Calculated properties

When CH2F2 on the bare NiAl(110) surface (not dissociated, surface concentration 1.08E14 cm-2) is calculated with r2SCAN+rVV10, the shortest nonbonded distance from adsorbate F to surface Al is 3.10 Å, the largest change in C-F bond length on adsorption is 0.005 Å and the largest change in C-H bond length on adsorption is 0.002 Å.